Simulation summary

Task: estimate the PBEsol result for neutral Cu in an interstitial position (Cu_i) in GeSi5C6 (#156) (48-site supercell) (remark: doubtful).
Answer: net spin magnetic moment per cell 0.026 μB and largest local spin magnetic moment μ_spin 0.001 μB

Task: estimate the PBEsol result for CdHgSSe (R3m) (under -1.5% of biaxial strain in the (0001) plane (on the ordered crystal's own axes)).
Answer: length of lattice vector a 4.174 Å and c 20.98 Å

Q: What does PBEsol give for the GaBNSb(11-20) surface (#160) (d_slab = 5.2 Å)?
A: The γ_surf is 0.62 J/m2.

Q: What does PBEsol give for a Bi-for-Si substitution (BiSi) in TiSiO4 (#216) (on 1 of 4 sublattice sites)?
A: The ⟨d_NN⟩ (dopant site, 4-fold coordination) is 2.094 Å and the ΔV_atom/V_atom is -4.008 %.

Q: What does r2SCAN give for the HfZr3N4(100) surface (#44) (d_slab = 4.7 Å)?
A: The mean nearest-neighbour (NN) spacing is 2.112 Å, the slab thickness between the outermost nuclei is 3.025 Å and the shortest interatomic contact is 2.045 Å.

Q: What does PBE give for the NiAl(11-20) surface (#166) (d_slab = 6.8 Å)?
A: The DOS near E_F (about ±0.2 eV) is 0.671 states/eV per atom.

Q: What does MACE-MPA-0 (machine-learned potential) give for the CoFe(010) surface (#65) (d_slab = 16.1 Å)?
A: The γ_surf is 2.35 J/m2.

Task: estimate the r2SCAN+SOC result for the Ti6GaAl5(001) surface (#12) (d_slab = 11.8 Å) (remark: doubtful: it includes the strain energy of another functional's geometry).
Answer: γ_surf 1.80 J/m2

Q: What does r2SCAN give for SnIn (C2/m)?
A: The DOS near E_F (about ±0.2 eV) is 0.455 states/eV per atom and the Fermi-surface average of v_F is 13.49 10⁵ m/s.

Task: estimate the PBEsol result for Ga substituting for Al in Ti2AlN (P63/mmc) (12.5% Ga).
Answer: DOS near E_F (about ±0.4 eV) 0.441 states/eV per atom

Q: What does PBE+D3(BJ) give for TiTaS2Te2 (C2/m)?
A: The DOS near E_F (about ±0.2 eV) is 0.565 states/eV per atom.

Task: estimate the revPBE result for CsRbAgInCl6 (#216).
Answer: mean atomic volume 32.0 Å^3/atom